DFT results

| Compound | Symmetry | Case | Method | Ground-state Bader charge of Ba [e] |
|---|---|---|---|---|
| monoclinic HfO2 | P2_1/c, No. 14 | complex of Hf-site Ba and Hf-site Zr (Ba_Hf–Zr_Hf), charge -2, atom: Ba with 7 O at 2.36 to 2.61 Å, part of the defect | r2SCAN meta-GGA | 1.56 |